formula & symmetry & case & theory & strain-induced change in total energy [meV per atom] & average in-plane stress (tensile positive) [GPa] \\
\hline
TiV4Si3 & I4/mcm & +1.5% biaxial strain in the (001) plane & r²SCAN & 7.468 & 6.166 \\